Within r²SCAN+U, V4NaO8 (Cm) is found to have a volume change upon sodium uptake relative to the sodium-free structure of 0.2 %, an average open-circuit voltage (OCV) for full sodium removal of 2.81 V, an average binding energy of the Na atoms of 2.81 eV per atom, an E_hull of the fully Na-depleted phase (that phase excluded from the hull) of 54 meV per atom and a maximum strain on full Na extraction of 2.2 %.